{"formula": "h-BN", "case": "N-site vacancy complexed with a Si atom occupying a B lattice site, at the measured lattice, charge +1, spin 1/2, about C2 symmetry, nucleus: B with 3 N at 1.43 to 1.44 Å, 2.45 Å from the atom with the most spin, mean of 2 alike", "xc": "hybrid DFT (HSE06)", "remark": "in a test radical the isotropic part was over 25% off the all-electron value", "boron-11 hyperfine tensor eigenvalue closest to zero [MHz]": 11.8, "middle ¹¹B hyperfine tensor eigenvalue (ordered by magnitude) [MHz]": 12.0, "principal ¹¹B hyperfine coupling constant with the largest absolute value [MHz]": 17.3, "core-polarization correction to the ¹¹B Fermi-contact hyperfine coupling [MHz]": -1.34}